DFT results

Formula	Symmetry	System	Functional	Remark	Result
Sn2Si7C	R3m	-1.5% biaxial strain in the (0001) plane	PBEsol	-	lowest optical phonon at the zone centre (negative if imaginary) 44.55 cm⁻¹
scandium zinc indium oxide (ScZn3InO6)	R3m	-	PBEsol+U	doubtful	hole mass (harmonic mean over directions) 0.694 m_e